First-principles data

crystal	space group	method	remark	maximum zone-center phonon frequency (no LO-TO splitting) [cm⁻¹]
LiLaGe	P63mc, #186	PET-OMAD-S (machine-learned potential)	without LO-TO splitting	377